Computed values

Crystal; Symmetry; Case; Method; Remark; Result
Ti₂PdAg; Fm3̄m, No. 225; -; PBEsol; -; ΔHf -0.15 eV per atom
Ir₃Au₂; R3̄m, No. 166; -; PET-OMat-S (machine-learned potential); without LO-TO splitting; maximum zone-center phonon frequency (no LO-TO splitting) 192 cm-1
LaMn2SiGeC; P4mm; -; r2SCAN; -; ΔHf -0.44 eV per atom
LaCoPb; P4/nmm, No. 129; -; MACE-MPA-0 (machine-learned potential); without LO-TO splitting; maximum zone-center phonon frequency (no LO-TO splitting) 141 cm-1
PbSnZnTe₃; Imm2, No. 44; -; PET-OMat-S (machine-learned potential); without LO-TO splitting; maximum zone-center phonon frequency (no LO-TO splitting) 124 cm-1
FePtCu; Imm2, No. 44; spins 120° spiral; PBEsol; -; mean distance to the closest neighbouring atom 2.593 Å
ordered CdSe₀.₅Te₀.₅; P4̄m2, No. 115; +1% uniaxial strain along [100]; PBEsol; -; lowest Γ-point phonon frequency excluding acoustic modes (imaginary reported as negative) 37.26 cm-1
HMnOI; Pmc2₁, No. 26; -3% biaxial strain in the (010) plane; PBEsol; -; "directionally averaged hole effective mass (harmonic mean) 0.500 m_e; highest spin magnetic moment among all atomic sites 4.346 μ_B; energy relative to the unstrained structure 7.902 meV/atom; average in-plane normal stress (+ tensile, − compressive) -2.660 GPa"